DFT results

At the r2SCAN meta-GGA level, a free-standing (100) slab, 0.56 nm thick, of orthorhombic PdSi [Pnma] (atomic layers: 8, termination: Si on Pd (both surfaces), as-cut outer layer spacing: 0.97 Å) (remark: not checked against measurements) shows an energy per atom relative to the bulk crystal at 0 K of 0.536 eV/atom and an effective surface energy γ_eff at 0 K (excess energy per nominal area) of 1.62 J/m².
According to PBEsol ΔSCF on r2SCAN+rVV10 geometries, an N atom (in C6H18N3Sn; bonded to 2 C and Sn) of reacted Sn(NMe2)4 (split into C6H18N3Sn (on Ge) and C2H6N (on Ge)) on bare Ge(100) slab with p(2×2) dimer buckling (at a coverage of 0.78/nm²) (remark: not checked against measurements; other products may be lower) has a N 1s core-level shift relative to N bonded to 2 C and Sn in gas-phase Sn(NMe2)4 of -0.80 eV.
According to RPBE on rescaled r2SCAN geometries, the Cl_i defect in tetragonal Al3Nb [I4/mmm] (Cl2 partial pressure of 1 bar, provided no compound precipitates) (remark: not checked against measurements) has a log10 of the chlorine solubility (atoms per host atom) at 100 °C of -74.3, a log10 of the chlorine solubility (atoms per host atom) at 400 °C of -43.0 and a log10 of the chlorine solubility (atoms per host atom) at 800 °C of -28.5.
At the DFT (PBEsol) level, the band of the bend of OH bonded to Si (mixed with the Si-O stretch of OH bonded to Si; the lower in wavenumber of 2 such; one mode per cell) at the reacting site after the step O-H* + SiMe3(OEt) → O-SiMe2(OEt)* + CH4 on α-cristobalite SiO2(101) with 4.9 single silanols per nm² (1.6 nm² cell) (remark: not checked against measurements; the product may have lower forms; rough, from few k-points) shows an IR intensity per cell summed over both in-plane directions of 15 km/mol.
At the RPBE on rescaled r2SCAN geometries level, a free-standing (101) slab, 0.75 nm thick, of tetragonal Al2Cu [I4/mcm] (12 atomic planes, both sides ending in Al 0.34 Å above the adjacent Cu plane as cut, ordered O overlayer adsorbed on the upper side at 4.3 atoms nm⁻², current in the [1-1-1] direction at 300 K) (remark: not checked against measurements) shows a ballistic conductance divided by width (Gb/W) of 4.61 G₀/nm, a G_ballistic/A of 0.467 ×10¹⁵ S/m², a specific ballistic conductance (G/A) divided by its bulk value of 0.481, a fraction of bulk conductivity at the same constant scattering time of 0.314 and a ballistic conductance ratio G/G_clean (same crystallographic direction) of 0.735.
At the HSE06 on r2SCAN+rVV10 geometries level, HfO2 (polar orthorhombic Pca2₁) doped with La on 12.5% of the cation sublattice and charge-balanced by vacancies on 3.12% of O sites ((001) epitaxial film, biaxial strain of +2%, alloy modelled by one Hf28La4O62 SQS, spatially uniform switching by oxygen transit through the metal planes, via Pbcm) (remark: the polar phase is strongly distorted; includes an atom's hop to another site) shows a theoretical bandgap (at the transition state) of 4.7 eV.
According to r2SCAN meta-GGA, an O atom (bonded to 2 Ga and 1 Zn; to 3 Ga without the defect; 2.80 Å from the defect) at an O vacancy (charge 0; the missing O was bonded to 1 In, 1 Ga and 1 Zn; nearest metals In at 1.8 Å, Ga at 2.0 Å, Zn at 2.2 Å, In at 3.3 Å and In at 3.5 Å) in amorphous In-Ga-Zn-O (In:Ga:Zn = 2:3:1) (remark: such values missed their lab check; a learned potential made the glass; includes a lasting rearrangement of the glass) has a NQCC C_Q for ¹⁷O of 6.56 MHz and a quadrupolar asymmetry of 0.20.
According to PBEsol + harmonic transition-state theory on rescaled r2SCAN geometries and vibrations, Br_i diffusion in tetragonal AlTiN2 [I41/amd] (ground state Br_N with the N atom pushed out, slow axis [001]) (remark: not checked against measurements; the small cell strains the interstitial, raising its energy; the small cell strains the saddle, raising its energy; one saddle of the network is mostly a move of host atoms, with an assumed prefactor; a lower path may have been missed; most of the impurity would be trapped at vacancies, so a measured diffusivity would be lower) has a log₁₀[D(100 °C)/(m² s⁻¹)] of -67.6, a log₁₀[D(400 °C)/(m² s⁻¹)] of -40.4, a log₁₀[D(800 °C)/(m² s⁻¹)] of -27.8, an activation energy for diffusion from the Arrhenius slope at 400 °C of 4.51 eV and a log10 of the diffusion pre-exponential factor D0 (m²/s) at 400 °C of -6.7.
According to r2SCAN+rVV10//rev-vdW-DF2, the elementary step CH3OH* → CH3O* + H* on the Ir(111) surface precovered by 2.5 Me-amd nm⁻² (1.61 nm² cell, Me-amd: N,N'-dimethylacetamidinate) (remark: the same calculation in rev-vdW-DF2 missed its lab check on clean surfaces' barriers; it binds differently on the clean surface; the clean surface's cell may differ in width) has a TS energy shift, covered minus clean surface, gas-referenced of 0.00 eV.
At the r2SCAN+rVV10 level, the W_i defect in triclinic Ge4Se3S [P-1] (chemically ordered alloy) shows a Q_Bader(W), q = +4 of 1.18 e, a Q_Bader(W), q = +3 of 1.13 e, a Q_Bader(W), q = +2 of 1.09 e, a Q_Bader(W), q = +1 of 0.96 e, a Q_Bader(W), q = -2 of 0.80 e and a Q_Bader(W), q = -3 of 0.72 e.
At the RPBE level, F at the Σ11 (113)[1-10] symmetric tilt grain boundary in fcc Al (1.08 solute atoms per nm²) (remark: the same calculation in r2SCAN missed its lab check) shows a segregation energy at the most stable site, relative to the most stable site in bulk Al (negative = bound) of -0.45 eV.
According to ωB97X-D3(BJ), gaseous NbCl4(OtBu) (name: (tert-butoxo)tetrachloroniobium) has a zero point energy (ZPE) of 3.596 eV.
At the r2SCAN+rVV10 level, the band of the Si-Cl stretch of Cl bonded to Si (mixed with the motion of the slab's own bonds; rock of SiH3 bonded to Si; one mode per cell) at the reacting site after the step SiH3Cl(g) → SiH3* + Cl* (at the two atoms of one dimer (bare Si and bare Si)) on otherwise H-terminated Si(001)-2×1 (2.4 nm² per periodic cell) (remark: not checked against measurements; the product may have lower forms) shows an absolute IR intensity A per cell (E-field perpendicular to the surface) of 8.4 km/mol.
According to ωB97X-D3(BJ), the gas-phase protolysis Hf(CH3O)4 + CH3SH → Hf(CH3O)3(CH3S) + CH3OH has an internuclear separation of the reacting Hf–O bond in the first reactant of 1.93 Å, a MBO of the reacting Hf–O bond in reactant 1 of 0.98, a q(Hf) (Hirshfeld, reactant 1) of 0.88 e, a reacting H-S bond distance in reactant 2 of 1.34 Å and a H–S Mayer bond order in the second reactant (reacting bond) of 0.98.
At the transition-state theory with Eckart tunneling on PBE0-D3(BJ)//ωB97X-D3(BJ) level, the gas-phase ligand exchange Ir(acac)(cod) + Al(CH3)3 → Ir(CH3)(cod) + Al(acac)(CH3)2 (acac: acetylacetonate, cod: 1,5-cyclooctadiene) (remark: not checked against measurements; a lower saddle may exist; overstated, as the saddle lies below the reactants; the pair may be trapped as a complex) shows a log10(k∞/cm³ molecule⁻¹ s⁻¹) at 100 °C of -10.1, a log10(k∞/cm³ molecule⁻¹ s⁻¹) at 200 °C of -11.3, a log10(k∞/cm³ molecule⁻¹ s⁻¹) at 300 °C of -12.0 and a log10(k∞/cm³ molecule⁻¹ s⁻¹) at 400 °C of -12.5.
According to r2SCAN molecular dynamics, the recoil ejection of Si from the surface of bare NiSi(010), in the setting Pnma, whose b is the shortest axis (kick 25° from the outward normal at a random open azimuth to the Si atom, which has 4 Si-Ni and 1 Si-Si bonds to the surface and lies 0.01 Å below the highest atom, 1.13 nm² cell at 0 K, one trajectory after a recoil of 9.137 eV) has a pull-back force on Si at 71.06 fs of 1.03 eV/Å, a pull-back force on Si at 90.51 fs of 0.54 eV/Å and a pull-back force on Si at 113 fs of 0.23 eV/Å.
At the HSE06 + transition-state theory with r2SCAN prefactors level, an O vacancy in amorphous In-Ga-Zn oxide (In:Ga:Zn = 1:2:1) (mean over sites) (remark: a learned potential made the glass; not checked against measurements; leaves out hops that are too fast for the theory, which lowers the mean) shows a log10 of the vacancy hop rate (s⁻¹), lowest-barrier hop, charge state +2, 250 °C of 7.0 and a log10 of the vacancy hop rate (s⁻¹), lowest-barrier hop, charge state +2, 400 °C of 8.3.
At the harmonic transition-state theory on RPBE//rev-vdW-DF2 level, Ti(CH3)Cl3* → TiCl3* + CH3* on silicon-terminated C54-TiSi2(111) with 8.8 preadsorbed Si atoms/nm² (slab cell with a surface area of 1.36 nm²) (remark: may be too fast, as any rise to the separated fragments isn't counted; the reactant is unbound in this method, so this means little) shows a lg(k_fwd/s⁻¹) at 200 °C of 8.4, a lg(k_fwd/s⁻¹) at 300 °C of 9.0 and a lg(k_fwd/s⁻¹) at 400 °C of 9.5.
According to r2SCAN with semicore states, an O atom (bonded to 2 In and 1 Zn at 1.98 to 2.09 Å) in amorphous In-Ga-Zn-O (In:Ga:Zn = 2:1:3) (quenched sample no. 5, free of defects) (remark: such values missed their lab check; a learned potential made the glass) has a NQCC C_Q for ¹⁷O of 4.97 MHz.
At the harmonic transition-state theory on optB88-vdW//rev-vdW-DF2 level, the transfer of one hydrogen atom from CCHCHCHC* to the surface, leaving CCHCHCC*, on Al/Ir-terminated IrAl(110) at an initial coverage of 15.6 Al* per nm² (slab cell with a surface area of 1.02 nm²) (remark: the same calculation in rev-vdW-DF2 missed its lab check on clean surfaces' barriers; the surface itself rearranges) shows a lg(k_fwd/s⁻¹) at 200 °C of -5.7, a lg(k_fwd/s⁻¹) at 300 °C of -2.4, a lg(k_fwd/s⁻¹) at 400 °C of 0.0 and a 300 °C reverse rate constant per site at unit coverages, log10(k/s⁻¹) of 2.7.
According to B2GP-PLYP-D3(BJ)//ωB97X-D3(BJ), the gas-phase dissociative electron attachment e⁻ + MgCpPh → MgCp⁻ + Ph (remark: not checked against measurements) has a 0 K thermochemical limit for the reaction of 2.27 eV.
According to ωB97X-D3(BJ), the abstraction reaction VCl4 + SiCl3 → VCl3 + SiCl4 in the gas phase has a S(products) − S(reactants) at 298 K and 1 bar of -8.3 J/(mol K) and a ΔZPE of reaction of 0.6 kJ/mol.
At the r2SCAN on HSE06 geometries level, Be on B's site next to a vacancy of B in h-BN [P63/mmc] (at the measured lattice, charge -1, spin 1/2, about C1 symmetry, nucleus: Be with 3 N at 1.58 to 1.75 Å, part of the defect, 2.77 Å from the atom with the most spin) shows an isotropic ⁹Be HFCC a_iso of 0.00 MHz, a ⁹Be dipolar HFC constant A_dip (A∥ = A_iso + 2A_dip) of -0.44 MHz, a ⁹Be nuclear quadrupolar coupling constant CQ of 1.89 MHz and a spin density integrated over the atom's Voronoi cell of 0.000 electrons.
According to DD-PBE0 on HSE06 geometries, the V_Ge–Sb_Ge complex in rutile GeO2 [P42/mnm] (charge -2, spin 1/2, about C1 symmetry, nucleus: Ge with 6 O at 1.85 to 1.91 Å, 1.91 Å from the atom with the most spin) has a germanium-73 quadrupole coupling constant (QCC) of 14.3 MHz and a spin density integrated over the atom's Voronoi cell of -0.008 electrons.